First-principles data

## LaWO₄ in No. 36
r2SCAN results
remark: the magnetic order is undecided
total magnetic moment per atom: 0.0 μB per atom

## RhVO₄ in No. 113
r2SCAN results
mass density: 5.99 g/cm^3
ΔE vs. competing phases: 19 meV per atom
atomisation energy per atom: 5.40 eV atom⁻¹